Computed values

Ag$_{2}$HgIrF$_{8}$ in No. 10 by DFT (r2SCAN) → nearest-neighbour Ir–F distance 1.93 Å, nearest-neighbour Hg–F distance 2.06 Å, nearest-neighbour Ag–F distance 2.39 Å
calcium antimonide in No. 62 by r²SCAN+rVV10 → nearest-neighbour Ca–Sb distance 3.08 Å
K$_{3}$PaNb$_{2}$O$_{9}$ in No. 164 by DFT (r2SCAN) → nearest-neighbour Nb–O distance 1.99 Å, nearest-neighbour Pa–O distance 2.17 Å, nearest-neighbour K–O distance 2.89 Å
NiRhGe$_{2}$ in No. 26 by DFT (r2SCAN) → nearest-neighbour Ni–Ge distance 2.37 Å, nearest-neighbour Rh–Ge distance 2.41 Å
MgMnPtO6 in P-31c by DFT (r2SCAN) → nearest-neighbour Mn–O distance 1.90 Å, nearest-neighbour Pt–O distance 1.97 Å, nearest-neighbour Mg–O distance 1.99 Å
Sn7TeBr12 in R-3 by r²SCAN+rVV10 → nearest-neighbour Sn–Br distance 2.84 Å, nearest-neighbour Sn–Te distance 3.15 Å
Sr2NiSb2 in C2/m by r²SCAN+rVV10 → nearest-neighbour Ni–Sb distance 2.46 Å, nearest-neighbour Sr–Sb distance 3.34 Å
BaN4 in P-1 by DFT (r2SCAN) → shortest N–N distance 1.13 Å, nearest-neighbour Ba–N distance 2.74 Å
Y$_{5}$Ga$_{2}$Bi in No. 140 by DFT (r2SCAN) → nearest-neighbour Y–Ga distance 2.93 Å, nearest-neighbour Y–Bi distance 3.30 Å
MgTl$_{2}$Pb in No. 129 by DFT (r2SCAN) → nearest-neighbour Mg–Pb distance 3.14 Å, nearest-neighbour Mg–Tl distance 3.20 Å, shortest Tl–Tl distance 3.47 Å
Pd3ZnB in Cc, no. 9 by DFT (r2SCAN) → nearest-neighbour Pd–B distance 2.07 Å, nearest-neighbour Pd–Zn distance 2.53 Å
Li$_{2}$Mn(CO$_{3}$)(PO$_{4}$) in No. 11 by r²SCAN+U → nearest-neighbour C–O distance 1.25 Å, nearest-neighbour P–O distance 1.53 Å, nearest-neighbour Mn–O distance 1.90 Å, nearest-neighbour Li–O distance 1.96 Å
Zr$_{6}$Au$_{5}$In in No. 71 by DFT (r2SCAN) → nearest-neighbour Zr–Au distance 2.95 Å, nearest-neighbour Au–In distance 3.04 Å
Ag3RuBr2F6 in C2/m by DFT (r2SCAN) → nearest-neighbour Ru–F distance 1.88 Å, nearest-neighbour Ag–Br distance 2.58 Å, nearest-neighbour Ag–F distance 2.60 Å
Ac$_{3}$AgHg$_{2}$ in No. 65 by DFT (r2SCAN) → nearest-neighbour Ac–Ag distance 3.42 Å, nearest-neighbour Ac–Hg distance 3.47 Å
La2ScAlS6 in P2_1/c, no. 14 by DFT (r2SCAN) → nearest-neighbour Al–S distance 2.39 Å, nearest-neighbour Sc–S distance 2.54 Å, nearest-neighbour La–S distance 2.88 Å
FePt$_{6}$Au in No. 123 by DFT (r2SCAN) → nearest-neighbour Fe–Pt distance 2.71 Å, shortest Pt–Pt distance 2.71 Å, nearest-neighbour Pt–Au distance 2.78 Å
CaLaMg$_{4}$Pt$_{2}$ in No. 38 by DFT (r2SCAN) → nearest-neighbour Mg–Pt distance 2.73 Å, nearest-neighbour Ca–Pt distance 3.00 Å, nearest-neighbour La–Pt distance 3.02 Å
Hf$_{3}$NbSe$_{8}$ in No. 166 by r²SCAN+rVV10 → nearest-neighbour Nb–Se distance 2.63 Å, nearest-neighbour Hf–Se distance 2.66 Å
ordered Sc$_{3}$Ga$_{0.5}$Al$_{1.5}$ in No. 11 by DFT (r2SCAN) → nearest-neighbour Sc–Ga distance 2.77 Å, nearest-neighbour Sc–Al distance 2.84 Å, shortest Sc–Sc distance 3.01 Å
Ni$_{6}$CuAl in No. 123 by DFT (r2SCAN) → nearest-neighbour Ni–Al distance 2.48 Å, nearest-neighbour Ni–Cu distance 2.48 Å, shortest Ni–Ni distance 2.48 Å
Cs$_{3}$K(NO$_{3}$)$_{2}$ in No. 164 by DFT (r2SCAN) → nearest-neighbour N–O distance 1.34 Å, nearest-neighbour K–O distance 2.74 Å, nearest-neighbour Cs–O distance 3.10 Å
YZr3Zn4 in R-3m by DFT (r2SCAN) → nearest-neighbour Zr–Zn distance 2.84 Å, nearest-neighbour Y–Zn distance 2.94 Å
LaNpCl$_{6}$ in No. 174 by r²SCAN+rVV10 → nearest-neighbour Np–Cl distance 2.91 Å, nearest-neighbour La–Cl distance 2.94 Å